Within PET-MAD-S 1.6 (machine-learned potential), MoP2 (space group Cmc21) is found to have a volume of 14.8 Å³/atom.

Within r²SCAN, BeHgZn2S4 (space group R3m) (-1.5% uniaxial strain along [1-100]) is found to have a volume of 19.5 Å³/atom.